First-principles data

| crystal | space group | theory | result |
|---|---|---|---|
| monoclinic Pb2MnB2O6 | C2/m | r²SCAN+U shifted to the HSE06 gap | n (λ = 589 nm, E at 15° to c) 2.10; real part of the refractive index for E ∥ b at 589 nm 2.21; index of refraction at 589 nm along a principal axis tilted 13° from a 2.28 |
| monoclinic PtRh2Co2 | C2/m | r2SCAN meta-GGA | mean atomic volume 13 Å3/atom |